Calculated properties

formula	symmetry	system	theory	result
monoclinic Sr₂TiIrO₆	C2/m	for T = 300 K	DFT-r2SCAN	third- to second-order force ratio F3/F2 in percent at classical thermal displacements 14; four-phonon percentage of the total scattering rate of heat-carrying phonons 16; percentage contribution of tunneling to thermal conductivity 10
tetragonal GeSiO₄	I4̄	for T = 300 K	DFT-r2SCAN	third- to second-order force ratio F3/F2 in percent at classical thermal displacements 14; four-phonon percentage of the total scattering rate of heat-carrying phonons 39; percentage contribution of tunneling to thermal conductivity 2
rhombohedral GaCr₃HfSe₈	R3m	for T = 300 K	DFT-r2SCAN	third- to second-order force ratio F3/F2 in percent at classical thermal displacements 17; four-phonon percentage of the total scattering rate of heat-carrying phonons 4; percentage contribution of tunneling to thermal conductivity 1
alpha-quartz SiO2	P3221	at 300 K	DFT-r2SCAN	third- to second-order force ratio F3/F2 in percent at classical thermal displacements 12; four-phonon percentage of the total scattering rate of heat-carrying phonons 26; percentage contribution of tunneling to thermal conductivity 6
tetragonal RuIn₃	P4₂/mnm	for T = 600 K	DFT-r2SCAN	third- to second-order force ratio F3/F2 in percent at classical thermal displacements 22; four-phonon percentage of the total scattering rate of heat-carrying phonons 10; percentage contribution of tunneling to thermal conductivity 13
MnSc2S4	C2/m	at 300 K	DFT-r2SCAN	third- to second-order force ratio F3/F2 in percent at classical thermal displacements 18; four-phonon percentage of the total scattering rate of heat-carrying phonons 8; percentage contribution of tunneling to thermal conductivity 7
rhombohedral MnPd₃O₈	R3̄m	for T = 600 K	DFT-r2SCAN	third- to second-order force ratio F3/F2 in percent at classical thermal displacements 18; four-phonon percentage of the total scattering rate of heat-carrying phonons 6; percentage contribution of tunneling to thermal conductivity 2
tetragonal Mg₁₄CoMnO₁₆	P4/mmm	for T = 600 K	r²SCAN+U	third- to second-order force ratio F3/F2 in percent at classical thermal displacements 18; four-phonon percentage of the total scattering rate of heat-carrying phonons 10
SnTeSe	C2/m	at 300 K	r²SCAN+rVV10	third- to second-order force ratio F3/F2 in percent at classical thermal displacements 21; four-phonon percentage of the total scattering rate of heat-carrying phonons 6; percentage contribution of tunneling to thermal conductivity 3
BaMg2(AsO4)2	R-3	at 300 K	DFT-r2SCAN	third- to second-order force ratio F3/F2 in percent at classical thermal displacements 15; four-phonon percentage of the total scattering rate of heat-carrying phonons 9; percentage contribution of tunneling to thermal conductivity 10
trigonal Mo₂Se₃S	P3m1	for T = 300 K	r²SCAN+rVV10	third- to second-order force ratio F3/F2 in percent at classical thermal displacements 12; four-phonon percentage of the total scattering rate of heat-carrying phonons 2; percentage contribution of tunneling to thermal conductivity 0.00
RbLiS	P4/nmm	at 300 K	DFT-r2SCAN	third- to second-order force ratio F3/F2 in percent at classical thermal displacements 21; four-phonon percentage of the total scattering rate of heat-carrying phonons 9; percentage contribution of tunneling to thermal conductivity 5